Computed values

BaSrLa2N2O2 [R3m, No. 160], R3m order with 20% unlike pairs by GGA-PBEsol => energy difference ΔE with respect to the R3m arrangement having 40% dissimilar-atom pairs 1.013 meV/atom
Ga2AlB2As5 [R3m, No. 160], R3m order with 30% unlike pairs by GGA-PBEsol => energy difference ΔE with respect to the R3m arrangement having 40% dissimilar-atom pairs 2.086 meV/atom